Simulation summary

* baddeleyite-type HfO₂, Hᵢ-Nb_Hf, charge -1, spin 1/2, about C1 symmetry, nucleus: O with 2 Hf at 2.02 to 2.11 Å and 1 Nb at 2.08 Å, 2.08 Å from the atom with the most spin: r2SCAN on HSE06 geometries ¹⁷O quadrupolar coupling constant CQ -1.12 MHz, N↑ − N↓ in the atom's Voronoi cell 0.039 electrons
* sapphire (Al₂O₃), Os_Al, charge -2, spin 1/2, about C1 symmetry, nucleus: O with 3 Al at 1.75 to 1.86 Å and 1 Os at 2.28 Å, 2.28 Å from the atom with the most spin: r2SCAN on HSE06 geometries (remark: this charge is never the stable one) ¹⁷O quadrupolar coupling constant CQ 2.22 MHz, N↑ − N↓ in the atom's Voronoi cell 0.093 electrons